Calculated properties

Within Boltzmann equation in r2SCAN+rVV10, Ga2Te5 in I4/m (temperature: 300) is found to have a mean lattice thermal conductivity at 300 K by the Boltzmann equation in r2SCAN of 3.13 W/(m K), a lattice thermal conductivity in its worst direction at 300 K by the Boltzmann equation in r2SCAN of 2.54 W/(m K), a ratio of the best direction's lattice thermal conductivity to the worst's at 300 K by the Boltzmann equation in r2SCAN of 1.69, a mean width of the phonons, as a share of their frequency, at 300 K by the Boltzmann equation in r2SCAN of 1.19 % and a share of the lattice thermal conductivity that is tunnelling between modes at 300 K by the Boltzmann equation in r2SCAN of 1.50 %.

Within Boltzmann equation in r2SCAN+rVV10, BiO$_2$ (bismuth dioxide) in #15 (temperature: 300, grain: 50) is found to have a mean lattice thermal conductivity at 300 K by the Boltzmann equation in r2SCAN of 4.88 W/(m K), a lattice thermal conductivity in its worst direction at 300 K by the Boltzmann equation in r2SCAN of 3.93 W/(m K), a ratio of the best direction's lattice thermal conductivity to the worst's at 300 K by the Boltzmann equation in r2SCAN of 1.63, a mean width of the phonons, as a share of their frequency, at 300 K by the Boltzmann equation in r2SCAN of 2.04 %, a share of the lattice thermal conductivity that is tunnelling between modes at 300 K by the Boltzmann equation in r2SCAN of 5.62 % and a mean lattice thermal conductivity in r2SCAN with dispersion forces at 300 K in grains of 50 nm of 3 W/(m K).

HgBe$_4$Te$_4$ in #160 (temperature: 300) was studied in Boltzmann equation in r2SCAN, where its mean lattice thermal conductivity at 300 K by the Boltzmann equation in r2SCAN equals 12.73 W/(m K), its lattice thermal conductivity in r2SCAN at 300 K in the worst direction equals 3.98 W/(m K), its ratio of the lattice thermal conductivity in r2SCAN at 300 K in the best direction to that in the worst equals 4.3, its mean width of the phonons, as a share of their frequency, in r2SCAN at 300 K equals 0.5 % and its share of the lattice thermal conductivity that is tunnelling between modes at 300 K by the Boltzmann equation in r2SCAN equals 0.57 %.

Within Boltzmann equation in r2SCAN, ScSbO$_4$ in #14 (temperature: 300) is found to have a mean lattice thermal conductivity at 300 K by the Boltzmann equation in r2SCAN of 21.80 W/(m K), a lattice thermal conductivity in its worst direction at 300 K by the Boltzmann equation in r2SCAN of 20.43 W/(m K), a ratio of the best direction's lattice thermal conductivity to the worst's at 300 K by the Boltzmann equation in r2SCAN of 1.20, a mean width of the phonons, as a share of their frequency, at 300 K by the Boltzmann equation in r2SCAN of 1.06 % and a share of the lattice thermal conductivity that is tunnelling between modes at 300 K by the Boltzmann equation in r2SCAN of 1.51 %.

Ba$_3$Ag$_2$Si$_2$Te$_8$ in #122 (temperature: 300) was studied in Boltzmann equation in r2SCAN+rVV10, where its mean lattice thermal conductivity at 300 K by the Boltzmann equation in r2SCAN equals 0.36 W/(m K), its lattice thermal conductivity in its worst direction at 300 K by the Boltzmann equation in r2SCAN equals 0.36 W/(m K), its ratio of the best direction's lattice thermal conductivity to the worst's at 300 K by the Boltzmann equation in r2SCAN equals 1.01, its mean width of the phonons, as a share of their frequency, in r2SCAN with dispersion forces at 300 K equals 7.6 % and its share of the lattice thermal conductivity that is tunnelling between modes in r2SCAN with dispersion forces at 300 K equals 53 %.

GaSiSe in #166 (temperature: 300) was studied in Boltzmann equation in r2SCAN+D4, where its mean lattice thermal conductivity at 300 K by the Boltzmann equation in r2SCAN equals 24.84 W/(m K), its lattice thermal conductivity in its worst direction at 300 K by the Boltzmann equation in r2SCAN equals 2.19 W/(m K), its ratio of the lattice thermal conductivity in r2SCAN with dispersion forces at 300 K in the best direction to that in the worst equals 16.5, its mean width of the phonons, as a share of their frequency, in r2SCAN with dispersion forces at 300 K equals 0.6 % and its share of the lattice thermal conductivity that is tunnelling between modes at 300 K by the Boltzmann equation in r2SCAN equals 0.18 %.

Ge$_3$Te$_5$S in #9 (temperature: 300) was studied in Boltzmann equation in r2SCAN, where its mean lattice thermal conductivity at 300 K by the Boltzmann equation in r2SCAN equals 0.29 W/(m K), its lattice thermal conductivity in its worst direction at 300 K by the Boltzmann equation in r2SCAN equals 0.18 W/(m K), its ratio of the best direction's lattice thermal conductivity to the worst's at 300 K by the Boltzmann equation in r2SCAN equals 2.13, its mean width of the phonons, as a share of their frequency, in r2SCAN at 300 K equals 4.0 % and its share of the lattice thermal conductivity that is tunnelling between modes in r2SCAN at 300 K equals 32 %.

monoclinic GaAlO3 in C2/m (temperature: 300, grain: 20) was studied in Boltzmann equation in r2SCAN, where its mean lattice thermal conductivity at 300 K by the Boltzmann equation in r2SCAN equals 26.53 W/(m K), its lattice thermal conductivity in its worst direction at 300 K by the Boltzmann equation in r2SCAN equals 19.73 W/(m K), its ratio of the best direction's lattice thermal conductivity to the worst's at 300 K by the Boltzmann equation in r2SCAN equals 1.84, its mean width of the phonons, as a share of their frequency, at 300 K by the Boltzmann equation in r2SCAN equals 0.92 %, its share of the lattice thermal conductivity that is tunnelling between modes at 300 K by the Boltzmann equation in r2SCAN equals 1.09 % and its mean lattice thermal conductivity in r2SCAN at 300 K in grains of 20 nm equals 8.1 W/(m K).